Computed values

compound	symmetry	functional	result
SrCoGe2O6	C2/c	r2SCAN+U	Néel point 11 K; magnetic ordering temperature in the mean-field approximation 15 K; Curie–Weiss θ -11 K; magnon bandwidth 3.1 meV; maximum magnon velocity v_max 1.7 km/s; slowest magnon speed 0.61 km/s
tetragonal Ir9Rh2Ni	P4/mmm, no. 123	DFT-r2SCAN	electric field gradient (EFG) Vzz at nickel nuclei -0.45 ×10²¹ V/m²; EFG asymmetry parameter η at the Ni site 0.00; magnitude of e²qQ/h at the Ni site 1.75 MHz; highest NQR transition frequency for Ni 0.873 MHz; electric field gradient (EFG) Vzz at rhodium nuclei 0.22 ×10²¹ V/m²; EFG asymmetry parameter η at the Rh site 0.00
MnScInSe3	P21/m	r2SCAN+rVV10	energy separation to the next valence band of the same spin 0.27 eV
monoclinic ScYSi2O7	C2, no. 5	DFT-r2SCAN	K/μ 2.28; speed of sound (longitudinal) 8.08 km/s; sound velocity vT (shear mode) 4.26 km/s; Debye-averaged speed of sound 4.76 km/s; θD 616 K; theoretical minimum κL 1.7 W/m-K